DFT (PBEsol) gives Mg2Cd3S5 (space group R3m) (+0.75% biaxial strain in the (0001) plane) a lowest zone-center optical phonon frequency (negative if imaginary) of 30.72 cm⁻¹, a ⟨ε∞⟩ of 5.336, an orientationally averaged refractive index in the long-wavelength limit of 2.310 and an extraordinary minus ordinary refractive index of -0.036. MACE-MPA-0 (machine-learned potential) gives tetragonal BaLaCuO4 (space group I4mm) (ε_biax = +3% in the (001) plane) a lowest zone-center optical phonon frequency (negative if imaginary) of 66.73 cm⁻¹.